DFT results

Crystal  Symmetry  Method  Energy relative to the composition-weighted average of PbCd<sub>3</sub>Se<sub>4</sub> and PbHg<sub>3</sub>Se<sub>4</sub> in their I-42m forms [meV/atom]
PbCd2HgSe4  I-42m  HSE06  0.709
PbCdHg<sub>2</sub>Se<sub>4</sub>  No. 121  HSE06  2.552